{"formula": "amorphous InGaZnO4 generated with a cooling rate of 270 K/ps", "case": "O atom (bonded to 3 In and 1 Zn; 2.96 Å from the defect) at an O vacancy holding two H (charge +2; as one H on metal and a hydroxyl; the missing O was bonded to 2 In and 1 Ga; nearest metals Ga at 1.8 Å, In at 2.4 Å, Zn at 2.9 Å, In at 3.0 Å and In at 3.7 Å)", "xc": "HSE06 on r2SCAN geometries", "remark": "such values missed their lab check; a learned potential made the glass", "electric quadrupole coupling constant C_Q of the O-17 nucleus [MHz]": 2.38}